First-principles data

## CuPt2W (space group P4/mmm), biaxial ε_∥ = +0.75%, (100) plane
HISS+SOC results
density of states within about 0.2 eV of the Fermi level: 0.285 states/eV per atom
mean Fermi velocity: 7.356 10⁵ m/s
energy relative to the unstrained cell: 2.489 meV/atom
mean in-plane stress, positive in tension: 3.575 GPa

## Ga4NP2Sb (space group R3m), keeping the Ga4NP2As lattice
r2SCAN meta-GGA results
density of states within about 0.2 eV of the Fermi level: 0.114 states/eV per atom